Q: What does r²SCAN, with HSE06's ε∞ give for Li3V4O12 (P1)?
A: The highest vibration at Γ, with the longitudinal shift is 1011 cm⁻¹ and the width of negative permittivity between 770 and 1250 cm⁻¹ is 31.7 cm⁻¹.

Q: What does r²SCAN+U, with HSE06's ε∞ give for Ni2GeO4 (Fd-3m)?
A: The highest vibration at Γ, with the longitudinal shift is 768 cm⁻¹.

Task: estimate the r²SCAN, with HSE06's ε∞ result for Sc6IrO12 (R-3).
Answer: highest vibration at Γ, with the longitudinal shift 770 cm⁻¹ and static birefringence 0.504

Q: What does r²SCAN+U, with HSE06's ε∞ give for MgCr2O4 (Fd-3m)?
A: The highest vibration at Γ, with the longitudinal shift is 741 cm⁻¹ and the width of negative permittivity between 770 and 1250 cm⁻¹ is 0 cm⁻¹.

Task: estimate the r²SCAN, with HSE06's ε∞ result for Y3CoO6 (Cmc2_1).
Answer: highest vibration at Γ, with the longitudinal shift 711 cm⁻¹

Q: What does r²SCAN+U, with HSE06's ε∞ give for beta-VTeO4 (P21/c)?
A: The highest vibration at Γ, with the longitudinal shift is 1020 cm⁻¹ and the largest principal refractive index is 2.11.

Q: What does r²SCAN+U, with HSE06's ε∞ give for Na2Cu5Si4O14 (P-1)?
A: The highest vibration at Γ, with the longitudinal shift is 1091 cm⁻¹.

Task: estimate the r²SCAN+U, with HSE06's ε∞ result for BaMo2(PO4)3 (Cc).
Answer: highest vibration at Γ, with the longitudinal shift 1228 cm⁻¹ and width of negative permittivity between 770 and 1250 cm⁻¹ 33.1 cm⁻¹

Task: estimate the r²SCAN+U, with HSE06's ε∞ result for Mg2NiNb2O8 (C2/c).
Answer: highest vibration at Γ, with the longitudinal shift 868 cm⁻¹

Q: What does r²SCAN+U, with PBEsol+U's ε∞ give for Bi2CoMnO6 (C2/c)?
A: The highest vibration at Γ, with the longitudinal shift is 626 cm⁻¹ and the largest principal refractive index is 3.10.

Q: What does r²SCAN, with HSE06's ε∞ give for Gd2O2Te (I4/mmm)?
A: The highest vibration at Γ, with the longitudinal shift is 549 cm⁻¹ and the static birefringence is 1.37.

Q: What does r²SCAN+U, with HSE06's ε∞ give for CuAs2O6 (C2/m)?
A: The highest vibration at Γ, with the longitudinal shift is 783 cm⁻¹ and the static birefringence is 0.377.